At the scalar-relativistic CCSD(T) level, an isolated pair of neutral Ca and Se atoms (lowest electronic state found, relative to the separate atoms) (remark: not checked against measurements; less sure, as one determinant describes the pair poorly) shows an interaction energy (1.3 Å apart) of 35.90 eV.
According to scalar-relativistic Hartree-Fock, a single gas-phase pair of neutral Al and Br atoms (ΔE = E_pair − ΣE_atom, lowest electronic state identified) (remark: not checked against measurements) has an interaction energy (0.2 Å apart) of 8670.0 eV, an interaction energy (0.25 Å apart) of 5428.5 eV, an interaction energy (0.3 Å apart) of 3541.5 eV, an interaction energy (0.35 Å apart) of 2404.3 eV, an interaction energy (0.4 Å apart) of 1701.6 eV and an interaction energy (0.45 Å apart) of 1250.6 eV.
According to scalar-relativistic ωB97M-V, a single gas-phase pair of neutral Sr and Au atoms (ΔE = E_pair − ΣE_atom, lowest electronic state identified) (remark: not checked against measurements) has an interaction energy (0.35 Å apart) of 10176.3 eV, an interaction energy (0.4 Å apart) of 7015.7 eV, an interaction energy (0.45 Å apart) of 4930.4 eV, an interaction energy (0.5 Å apart) of 3499.7 eV, an interaction energy (0.6 Å apart) of 1885.3 eV and an interaction energy (0.7 Å apart) of 1098.6 eV.
At the scalar-relativistic LDA level, a single gas-phase pair of neutral Si and Ag atoms (ΔE = E_pair − ΣE_atom, lowest electronic state identified) (remark: not checked against measurements) shows an interaction energy (1.8 Å apart) of -0.418 eV, an interaction energy (2 Å apart) of -2.149 eV and an interaction energy (2.2 Å apart) of -2.683 eV.
At the scalar-relativistic MP2 level, a single gas-phase pair of neutral Ar and Zn atoms (ΔE = E_pair − ΣE_atom, lowest electronic state identified) (remark: not checked against measurements) shows an interaction energy (0.5 Å apart) of 1048.1 eV, an interaction energy (0.6 Å apart) of 566.7 eV, an interaction energy (0.7 Å apart) of 318.0 eV, an interaction energy (0.8 Å apart) of 191.4 eV, an interaction energy (0.9 Å apart) of 122.2 eV and an interaction energy (1 Å apart) of 80.80 eV.
At the scalar-relativistic r2SCAN level, a single gas-phase pair of neutral B and Tc atoms (ΔE = E_pair − ΣE_atom, lowest electronic state identified) (remark: not checked against measurements; r2SCAN's free Tc atom has a configuration that isn't the lowest in CCSD(T)) shows an interaction energy (0.7 Å apart) of 156.8 eV, an interaction energy (0.8 Å apart) of 92.01 eV, an interaction energy (0.9 Å apart) of 53.65 eV, an interaction energy (1 Å apart) of 30.52 eV, an interaction energy (1.1 Å apart) of 16.10 eV and an interaction energy (1.2 Å apart) of 7.302 eV.
According to scalar-relativistic PBE0, a single gas-phase pair of neutral Be and Sc atoms (ΔE = E_pair − ΣE_atom, lowest electronic state identified) (remark: not checked against measurements) has an interaction energy (1.3 Å apart) of 7.183 eV, an interaction energy (1.4 Å apart) of 5.289 eV, an interaction energy (1.5 Å apart) of 3.953 eV, an interaction energy (1.6 Å apart) of 2.879 eV, an interaction energy (1.8 Å apart) of 1.407 eV and an interaction energy (2 Å apart) of 0.226 eV.
According to scalar-relativistic LDA, a single gas-phase pair of neutral Tc and Hf atoms (ΔE = E_pair − ΣE_atom, lowest electronic state identified) (remark: not checked against measurements) has an interaction energy (0.35 Å apart) of 10318.5 eV, an interaction energy (0.4 Å apart) of 7054.5 eV, an interaction energy (0.45 Å apart) of 4930.7 eV, an interaction energy (0.5 Å apart) of 3458.6 eV, an interaction energy (0.6 Å apart) of 1811.5 eV and an interaction energy (0.7 Å apart) of 1022.3 eV.